Simulation summary

With DFT-r2SCAN, we obtain for Ca2Cu5N3 [Cmmm] a volume per atom of 17 Å³ per atom. Calculations on Na2AgCr2O8 [C2/m] with r²SCAN+U yield a volume per atom of 13 Å³ per atom. Calculations on CsBH4 [F-43m] with DFT-r2SCAN yield a volume per atom of 16 Å³ per atom. Calculations on KScO2 [R-3m] with DFT-r2SCAN yield a volume per atom of 14 Å³ per atom. With r²SCAN+rVV10, we obtain for NiSc2Se5 [Cm] a volume per atom of 21 Å³ per atom. Calculations on ZrNbWN5 [P21/c] with DFT-r2SCAN yield a volume per atom of 13 Å³ per atom. Calculations on Sn2WO7 [P21/c] with r²SCAN+rVV10 yield a volume per atom of 12 Å³ per atom. Calculations on Ba2NiRuTe6 [P-6m2] with DFT-r2SCAN yield a volume per atom of 30 Å³ per atom.